SevenNet-l3i5 (machine-learned potential) run on W₄MnFeB₄ (P4/m) finished: elastic constant C44 = 171.2 GPa
r2SCAN run on HgZnSeTe (R3m), -3% biaxial strain in the (10-10) plane (remark: doubtful: the gap is so narrow that the bands may be crossed or inverted) finished: computed smallest direct gap = 0.025 eV
PBEsol run on GaYN₂ (P3m1) (remark: doubtful: it includes the strain energy of another functional's geometry) finished: energy of formation = -1.11 eV/atom
PBEsol run on Ge₄S₅TeSe₂ (Cm) finished: computed band gap = 0.00 eV
PBEsol run on ScInN2 (R-3m), +1.6% uniaxial strain along [0001] finished: hole mass (harmonic mean over directions) = 0.409 m_e, energy relative to the unstrained cell = 2.903 meV/atom, uniaxial stress, positive in tension = 5.074 GPa
mBJ run on H₂ZnSO₅ (P-1) (remark: doubtful: the differences between the cells may be largely numerical noise or rounding) finished: mean electron mass = 0.57 m_e
GW (G0W0 from PBE) run on aluminum phosphide (F-43m), on the lattice of AlAs finished: computed band gap = 2.51 eV; vs expt.: unstrained AlP (zincblende, F-43m): band gap 2.45 eV (298 K, indirect)
PBE run on Pt₆Ge₂Si (P-62m), +2% uniaxial strain along [1-100], other dimensions held finished: density of states within about 0.2 eV of the Fermi level = 0.227 states/eV per atom, energy relative to the unstrained cell = 4.471 meV/atom, uniaxial stress, positive in tension = 4.439 GPa